Task: estimate the r2SCAN result for the (11-20) surface of VMoN2 (P-6m2) (5.6 Å film).
Answer: mean distance to the closest neighbouring atom 1.996 Å, extent of the slab's atomic coordinates along the surface normal 4.022 Å and minimum atomic pair distance r_min 1.919 Å

Q: What does r2SCAN give for the (11-20) surface of VMo2CrN4 (P-6m2) (6.9 Å film)?
A: The mean distance to the closest neighbouring atom is 1.991 Å, the extent of the slab's atomic coordinates along the surface normal is 5.484 Å and the minimum atomic pair distance r_min is 1.887 Å.

Task: estimate the HSE06 result for the β-sodium gallate (0 1 0) surface (slab thickness = 7.2 Å).
Answer: mean distance to the closest neighbouring atom 1.899 Å, extent of the slab's atomic coordinates along the surface normal 5.892 Å and minimum atomic pair distance r_min 1.727 Å

Q: What does PBEsol give for the (010) surface of La2RhSn4 (Amm2) (6.9 Å film)?
A: The mean distance to the closest neighbouring atom is 2.861 Å and the minimum atomic pair distance r_min is 2.536 Å.

Task: estimate the r2SCAN result for the IrSnSe (1 1 0) surface (#14) (slab thickness = 8.6 Å).
Answer: mean distance to the closest neighbouring atom 2.481 Å, extent of the slab's atomic coordinates along the surface normal 8.546 Å and minimum atomic pair distance r_min 2.343 Å

Task: estimate the PBEsol result for the Co2Pt5Ni3 (1 0 0) surface (#12) (slab thickness = 8.1 Å).
Answer: mean distance to the closest neighbouring atom 2.515 Å, extent of the slab's atomic coordinates along the surface normal 7.072 Å and minimum atomic pair distance r_min 2.447 Å

Task: estimate the r2SCAN result for the TiSnS2Se2 (1 1 0) surface (#44) (slab thickness = 5.1 Å).
Answer: mean distance to the closest neighbouring atom 2.400 Å, extent of the slab's atomic coordinates along the surface normal 4.227 Å and minimum atomic pair distance r_min 2.315 Å

Task: estimate the r2SCAN result for the MoAl4 (1 0 1) surface (#87) (slab thickness = 12.4 Å).
Answer: mean distance to the closest neighbouring atom 2.637 Å, extent of the slab's atomic coordinates along the surface normal 11.62 Å and minimum atomic pair distance r_min 2.580 Å

Task: estimate the r2SCAN result for the La2Ir (10-10) surface (#164) (slab thickness = 14.6 Å).
Answer: mean distance to the closest neighbouring atom 2.807 Å, extent of the slab's atomic coordinates along the surface normal 12.80 Å and minimum atomic pair distance r_min 2.720 Å

Q: What does r2SCAN give for the (11-20) surface of MgPbF6 (R-3) (8.0 Å film)?
A: The mean distance to the closest neighbouring atom is 1.994 Å, the extent of the slab's atomic coordinates along the surface normal is 7.551 Å and the minimum atomic pair distance r_min is 1.915 Å.

Task: estimate the r2SCAN result for the Hf8C2N3 (1 0 0) surface (#12) (slab thickness = 10.5 Å).
Answer: mean distance to the closest neighbouring atom 2.165 Å, extent of the slab's atomic coordinates along the surface normal 9.754 Å and minimum atomic pair distance r_min 2.055 Å

Q: What does r2SCAN give for the Hf5TiN5 (1 0 0) surface (#12) (slab thickness = 4.7 Å)?
A: The mean distance to the closest neighbouring atom is 2.138 Å, the extent of the slab's atomic coordinates along the surface normal is 3.242 Å and the minimum atomic pair distance r_min is 2.103 Å.